When a surface Hf atom (bonded to 6 O, and to F of the adsorbate; 1.1 Å below the adsorbate-free surface's top heavy atom) beside intact adsorbed SiF4 on clean monoclinic HfO2(001) surface (0.95 nm⁻² coverage) is calculated with PBEsol ΔSCF on r²SCAN+rVV10 geometries (remark: its lab check passed, but had no case like this; the surface is metastable, as it has a lower form; at best metastable, as a reacted form is lower; a bond of the surface opens; less sure for a transition metal in a compound), the hafnium 4f7/2 core-electron binding energy shift (ΔCEBE) from the same level in the substrate is 0.29 eV. We ran r²SCAN+rVV10 on HCl/GaAs(110) (6.7 molecules nm⁻² adsorbed on the clean surface) (lateral cell area of 1.35 nm²) (remark: a rebuilt layer, which a real surface needn't reach; this method missed its lab check on level shifts) and found that its highest occupied energy level in the top half of the slab with respect to vacuum is -4.76 eV and its LUMO energy of the top half of the slab with respect to the vacuum level is -3.10 eV. When Ar_i migration in AlTi [P4/mmm] (in the (001) plane, along the fastest axis) is calculated with r²SCAN+rVV10 + harmonic transition-state theory on rescaled r²SCAN geometries and vibrations (remark: not checked against measurements; run without spin, though r2SCAN would give the crystal moments; most of the impurity would be trapped at vacancies, so a measured diffusivity would be lower; reaching this path from the most stable site may cost more), the base-10 logarithm of the diffusivity D (m²/s) at 100 °C is -22.6, the base-10 logarithm of the diffusivity D (m²/s) at 400 °C is -15.3, the base-10 logarithm of the diffusivity D (m²/s) at 800 °C is -11.8, the apparent activation energy of the diffusion coefficient at 400 °C is 1.22 eV and the log₁₀[D₀/(m² s⁻¹)] at 400 °C is -6.2. When the surface step TiBr2* + H* → TiBr* + HBr* on the Si/Ti-terminated (131) surface of C54 TiSi2, indexed with a < b < c is calculated with r²SCAN+rVV10//rev-vdW-DF2 (remark: this method puts whole depositions too far uphill), the energy of reaction with all species adsorbed separately is 2.52 eV.